r²SCAN+rVV10 gives P6/mmm LaZn5(10-10) on top of C2/c Ba2ZnO3(001) (remark: this method failed a lab check: work of separation) a work of separation of 1.24 J/m². r²SCAN+rVV10 gives Pmn2_1 Cu2ZnSiS4(010) on top of P-3m1 Ge2Sb2Te5(0001) a work of separation of 0.285 J/m², a shortest distance across of 3.50 Å and an interface dipole of 0.0623 eV. r²SCAN+rVV10 gives P-3m1 MgBr2(0001) on top of R-3m RbLaSe2(10-14), coincidence cell 2 a work of separation of 0.206 J/m², a shortest distance across of 3.69 Å and an interface dipole of -0.244 eV. r²SCAN+rVV10 predicts that P4/mmm FeNi(101) on top of Pmmn Cu3Ge(001) has a work of separation of 3.36 J/m², a shortest distance across of 2.40 Å and a contact potential of 0.114 eV. r²SCAN+rVV10 with HSE06 band edges gives Pnma SnSe(100) on P42/mnm SnO2(100) a valence offset (film less substrate) of 2.65 eV and a conduction offset (film less substrate) of 0.784 eV. r²SCAN+rVV10 gives Fm-3m CaS(100) on top of I4/mmm SrO2(001) a work of separation of 0.414 J/m², a shortest distance across of 2.53 Å and an interface dipole of 0.327 eV. HSE06 with spin–orbit coupling predicts that a GaN/In0.25Al0.0625Ga0.6875N heterostructure, strained to GaN (10−10) has an electron barrier from the first layer into the second of -0.519 eV, a calculated first layer's gap of 3.22 eV and a calculated second layer's gap of 2.47 eV. r²SCAN+rVV10 predicts that P6_3/mmc Ru(0001) on top of Fm-3m PmPo(100) has a work of separation of 2.23 J/m², a shortest distance across of 2.65 Å and a contact potential of 1.79 eV.